Compound	Space group	Case	Theory	Remark	Result	lab value
Ir2 S1 Sn1 Te2	Pm	(010) slab	r2SCAN	-	r2SCAN energy change on adsorption of CH₄ without dissociation -0.17 eV	-
CaGa2N2	R-3m	-	r2SCAN	-	crystal density 5.22 g cm⁻³; energy above the convex hull of competing phases 15 meV per atom; cohesive energy per atom 4.23 eV per atom	-
Cu3 Mg1 O4	P4₂/m	-	r2SCAN+U	-	enthalpy of formation -1.28 eV per atom	-
Cu1 Sn1 Zr1	P6₃/mmc	-	r2SCAN	-	crystal density 8.13 g cm⁻³; energy above the convex hull of competing phases 19 meV per atom; cohesive energy per atom 4.68 eV per atom; electronic density of states at the Fermi level N(E_F) 0.33 per eV per atom	-
magnesium aluminate spinel	-	(100) slab, alt. termination	r2SCAN+rVV10	-	γ_surf 1.87 J/m^2	MgAl2O4 (spinel, Fd-3m): mean surface energy = 1.8 J/m² (surface enthalpy, derived indirectly, oxide melt solution calorimetry)
Ni1 O4 Sr2	Pbam	(101) slab, spin-paired calculation	r2SCAN	perhaps lowered by a distortion	γ_surf 0.69 J/m^2	-
Rb3Sc8S12	C2/m	(101) surface	r2SCAN+rVV10	-	γ_surf 0.58 J/m^2	-
Ta2W2As	P4mm	-	r2SCAN, harmonic	-	lowest Γ-point optical phonon frequency (r2SCAN, negative if imaginary) 48 cm^-1; ω_max(Γ) (r2SCAN, no LO-TO splitting) 240 cm^-1; ω_min at cell-doubling q-points (r2SCAN, negative if imaginary) 25 cm^-1; most negative vibrational frequency with the r2SCAN meta-GGA (0 if all frequencies are real) 0 cm^-1; maximum phonon wavenumber at the r2SCAN level 274 cm^-1; average phonon frequency ⟨ω⟩ calculated with r2SCAN 163 cm^-1	-
K3Sr2Ca2Bi3F20	Cmm2	(151) surface	r2SCAN	-	γ_surf 0.34 J/m^2	-
Ca3Mg2As2Te2	R-3m	-	r2SCAN+rVV10	-	magnetization M 0.00 Bohr magnetons per atom	-
C4 Cr4 Th1	I4/m	neutral vacancy on the C sublattice, C-rich regime	r2SCAN	-	formation energy 1.70 eV	-
K2 Ni1 Sb2	Cmcm	neutral vacancy on the Ni sublattice	r2SCAN	-	total magnetic moment change ΔM upon vacancy formation 0.00 μ_B	-
Ag1 Na1 Pd6	P6₃/mmc	-	r2SCAN	-	enthalpy of formation -0.04 eV per atom	-
Al14 Mg3 O24	Cm	neutral vacancy on the Al sublattice	r2SCAN	unsure	total magnetic moment change ΔM upon vacancy formation 0.00 μ_B	-
Zr2VSi2	P4/mbm	(301) surface	r2SCAN	-	γ_surf 2.12 J/m^2	-
CaCu4Al	Cmmm	-	r2SCAN	-	bulk elastic modulus 98 GPa	-